Simulation summary

crystal & space group & functional & result \\
\hline
Au$_3$InSn$_2$ & I4/mmm & DFT-r2SCAN & imaginary dielectric function ε$_2$ (interband only) at 3 eV 4.7; imaginary dielectric function ε$_2$ (interband only) at 5 eV 3.2 \\
Ca$_2$Rh$_5$Ga$_2$Sb & P4/mbm & DFT-r2SCAN & imaginary dielectric function ε$_2$ (interband only) at 0.5 eV 43; imaginary dielectric function ε$_2$ (interband only) at 0.75 eV 22; imaginary dielectric function ε$_2$ (interband only) at 1 eV 23; imaginary dielectric function ε$_2$ (interband only) at 1.25 eV 27; imaginary dielectric function ε$_2$ (interband only) at 1.5 eV 26; imaginary dielectric function ε$_2$ (interband only) at 2 eV 17 \\